We ran DFT (PBEsol) on Ga3Al5As4Bi4 (space group R3m) (remark: without LO-TO splitting) and found that its highest optical phonon frequency at Γ is 356 cm^-1. We ran HSE06+BSE on CsK<sub>3</sub>AuCl<sub>3</sub> (space group Pm-3m) ((111) biaxial strain, ε = +3%) and found that its lowest direct exciton binding energy is 2.035 eV and its lowest bright exciton energy is 3.712 eV. When In<sub>2</sub>Ga<sub>2</sub>N<sub>3</sub>As (space group Cm) is calculated with PET-OMat-S (machine-learned potential), the bulk modulus K is 89 GPa. When Sc<sub>2</sub>InAlC (space group P4/mmm) is calculated with vdW-DF-cx (remark: doubtful: it includes the strain energy of another functional's geometry), the formation energy is -0.56 eV/atom. When Cu<sub>2</sub>ZnSiO<sub>4</sub> (space group C2/m) is calculated with HSE06 hybrid DFT, the calculated E<sub>g</sub> is 2.64 eV. When Ni<sub>2</sub>Ge (space group P-62m) is calculated with PET-OMat-S (machine-learned potential), the formation energy is -0.30 eV/atom. Measurements on Ni2Ge (Pnma) find a formation enthalpy of -26.3 kcal/mol (298 K). When LuO2 (space group P-1) is calculated with HSEsol, the density of states within about 0.2 eV of the Fermi energy is 0.160 states/eV per atom. We ran DFT (PBEsol) on PbMgSnS<sub>3</sub> (space group Imm2) (remark: doubtful: the gap is so narrow that the bands may be inverted) and found that its m<sub>e</sub>* is 0.23 m₀.